With GGA-PBEsol, we obtain for orthorhombic W2MoSi6(001) (C222) (19.8 Å thick layer) a mean distance to the nearest neighbour of 2.511 Å, a distance between the film's outermost nuclei of 17.68 Å and a shortest distance between two atoms of 2.425 Å.
Calculations on CrB-type strontium monosilicide(001) (Cmcm) (16.2 Å thick layer) with GGA-PBE yield a mean distance to the nearest neighbour of 2.842 Å, a distance between the film's outermost nuclei of 14.76 Å and a shortest distance between two atoms of 2.409 Å.
With GGA-PBEsol, we obtain for zinc-blende gallium bismide(110) (11.2 Å thick layer) a mean distance to the nearest neighbour of 2.727 Å, a distance between the film's outermost nuclei of 9.475 Å and a shortest distance between two atoms of 2.707 Å.
Calculations on tetragonal CaCo2As2(101) (I4/mmm) (3.7 Å thick layer) with GGA-PBEsol yield a mean distance to the nearest neighbour of 2.336 Å, a distance between the film's outermost nuclei of 3.169 Å and a shortest distance between two atoms of 2.182 Å.
Calculations on rhombohedral CoPtSi4(11-20) (R-3m) (5.8 Å thick layer) with GGA-PBE yield a mean distance to the nearest neighbour of 2.312 Å, a distance between the film's outermost nuclei of 4.015 Å and a shortest distance between two atoms of 2.269 Å.
With r²SCAN, we obtain for monoclinic GaAlO3(010) (Cc) (8.4 Å thick layer) a mean distance to the nearest neighbour of 1.724 Å, a distance between the film's outermost nuclei of 7.020 Å and a shortest distance between two atoms of 1.675 Å.
With r²SCAN, we obtain for monoclinic copper germanium selenide(010) (Cc) (17.9 Å thick layer) a mean distance to the nearest neighbour of 2.375 Å, a distance between the film's outermost nuclei of 16.25 Å and a shortest distance between two atoms of 2.328 Å.
With GGA-PBE, we obtain for rhombohedral NiCoSi4(11-20) (R-3m) (7.6 Å thick layer) a mean distance to the nearest neighbour of 2.321 Å, a distance between the film's outermost nuclei of 5.834 Å and a shortest distance between two atoms of 2.293 Å.
Calculations on a sheet of WReSe4 (Cm) (1 layer) with PBE+D3(BJ) yield a mean distance to the nearest neighbour of 2.521 Å, a height between the outermost atoms of 3.635 Å, a lattice constant a of 3.211 Å and a lattice constant b of 5.722 Å.
With r²SCAN, we obtain for hexagonal zirconium monosulfide(10-10) (P63/mmc) (5.8 Å thick layer) a mean distance to the nearest neighbour of 2.602 Å, a distance between the film's outermost nuclei of 4.947 Å and a shortest distance between two atoms of 2.595 Å.
With GGA-PBE, we obtain for the (110) surface of Ni5Li4Ga (P4/m) (13.2 Å film) a mean distance to the nearest neighbour of 2.445 Å, a distance between the film's outermost nuclei of 13.10 Å and a shortest distance between two atoms of 2.378 Å.
With GGA-PBE, we obtain for orthorhombic MoFeP(100) (Pnma) (11.8 Å thick layer) (remark: doubtful) a mean distance to the nearest neighbour of 2.286 Å, a distance between the film's outermost nuclei of 11.48 Å and a shortest distance between two atoms of 2.160 Å.
With GGA-PBE, we obtain for orthorhombic TiPd2Ag(100) (Pmmn) (9.2 Å thick layer) a mean distance to the nearest neighbour of 2.637 Å, a distance between the film's outermost nuclei of 7.335 Å and a shortest distance between two atoms of 2.543 Å.
With GGA-PBE, we obtain for the (110) surface of MnAu2Al (Fm-3m) (4.5 Å film) a mean distance to the nearest neighbour of 2.739 Å, a distance between the film's outermost nuclei of 2.413 Å and a shortest distance between two atoms of 2.717 Å.
Calculations on the (11-20) surface of Si2CGe (P3m1) (8.5 Å film) with GGA-PBEsol yield a mean distance to the nearest neighbour of 2.009 Å, a distance between the film's outermost nuclei of 8.334 Å and a shortest distance between two atoms of 1.825 Å.
With GGA-PBE, we obtain for the (11-20) surface of Mn2SbBi (P-6m2) (6.3 Å film) a mean distance to the nearest neighbour of 2.761 Å, a distance between the film's outermost nuclei of 4.427 Å and a shortest distance between two atoms of 2.704 Å.